DFT-PBE gives NaCl-type CsI a mean electron mass of 0.34 electron masses. In the lab, CsI (CsCl type, Pm-3m) shows an electron mass of 0.42 m_e (band mass, not polaron mass).

DFT-PBE predicts that wurtzite MgTe (+0.75% biaxial strain parallel to (0001)) has a mean electron mass of 0.17 electron masses.

DFT-r2SCAN predicts that Y2TaNbO8 (space group C2) has a mean electron mass of 3.25 electron masses.

DFT-PBE predicts that chalcopyrite BeSiAs2 (space group I-42d) (remark: doubtful) has a mean electron mass of 0.32 electron masses.

DFT-PBEsol predicts that beta-Ge3N4 (space group P6_3/m, #176) (+2% biaxial strain parallel to (0001)) has a mean electron mass of 0.22 electron masses.

DFT-r2SCAN predicts that ZrSnGe4Si2O16 (space group Cm, #8) (uniaxially strained by -2.4% along [001], zero transverse strain) has a mean electron mass of 0.36 electron masses.

DFT-PBE predicts that K2Ag2SeTe (space group P4mm, #99) has a mean electron mass of 0.14 electron masses.

GFN1-xTB (tight binding) gives ordered MoS1.75Se0.25 (space group Cm, #8) (remark: doubtful: it relaxed to a cell whose proportions differ from the given one's by over 8%) a mean electron mass of 0.82 electron masses.

DFT-PBEsol predicts that B2 NaF has a mean electron mass of 0.53 electron masses.

DFT-PBE gives HfMoO5 (space group Pmn2_1, #31) (at a pressure of 4 GPa) a mean electron mass of 1.05 electron masses.

SCAN gives In3Ga2Al3N8 (space group Pm, #6) a mean electron mass of 0.19 electron masses.

DFT-PBE gives pre-perovskite PbTiO3 a mean electron mass of 1.09 electron masses.

DFT-r2SCAN gives Li5SbO (space group F-43m, #216) a mean electron mass of 0.19 electron masses.

DFT-PBEsol predicts that Al3Ta3N8 (space group P-6, #174) has a mean electron mass of 0.82 electron masses.

PBEsol+U predicts that MnGa2O4 (space group Fd-3m) has a mean electron mass of 0.27 electron masses.

DFT-PBE gives Li2BaI4 (space group P-42m, #111) a mean electron mass of 0.44 electron masses.

MS2 predicts that CoAlO3 (space group R-3, #148) (at a pressure of 9 GPa) has a mean electron mass of 1.91 electron masses.

vdW-DF gives Li2LaBiS4 (space group C2/m, #12) a mean electron mass of 0.50 electron masses.

DFT-r2SCAN predicts that Sn2SiGeO8 (space group Pmmm, #47) (under uniaxial strain of +0.5% in the [100] direction) has a mean electron mass of 0.25 electron masses.

DFT-PBEsol predicts that TaNbO5 (space group Pmm2, #25) has a mean electron mass of 0.61 electron masses.

DFT (LDA) predicts that a sheet of InSe (in-plane strain: +3%, biaxial) has a mean electron mass of 0.16 electron masses.

rev-vdW-DF2 predicts that Ga5P2AsSb2 (space group Cm, #8) (remark: doubtful: the gap is so narrow that the bands may be inverted) has a mean electron mass of 0.03 electron masses.

optB88-vdW gives Na2O (space group Fm-3m, #225) (shear strain of +3% between the [001] and [110] directions) a mean electron mass of 0.33 electron masses.

DFT-PBEsol gives YAl3O6 (space group C2/m) a mean electron mass of 0.39 electron masses.

DFT-r2SCAN predicts that InAlO3 (space group P6_3/mmc, #194) (-1.5% biaxial strain parallel to (0001)) has a mean electron mass of 0.30 electron masses.

GLLB-SC predicts that W2Mo2SeTe7 (space group P3m1, #156) has a mean electron mass of 0.58 electron masses.

optB88-vdW predicts that Hf3SSe5 (space group R3, #146) (+1% biaxial strain parallel to (0001)) has a mean electron mass of 0.55 electron masses.

DFT-PBEsol predicts that Ca2TiMnO6 (space group Fm-3m) (remark: not the ground state) has a mean electron mass of 0.52 electron masses.

DFT-PBEsol predicts that KLaHf2O6 (space group I-42m, #121) (remark: doubtful) has a mean electron mass of 2.03 electron masses.

r2SCAN+D4 predicts that MgCd2ZnO4 (space group P3m1, #156) (-1.5% biaxial strain parallel to (11-20)) has a mean electron mass of 0.17 electron masses.

GFN1-xTB (tight binding) predicts that ordered W0.5Mo0.5Se2 (space group C2/m, #12) (under uniaxial strain of -4.5% in the [010] direction) (remark: doubtful) has a mean electron mass of 0.67 electron masses.

DFT-r2SCAN gives CsRbZrF6 (space group P-3m1) (+1.5% uniaxial strain along [1-100], other dimensions held) a mean electron mass of 4.20 electron masses.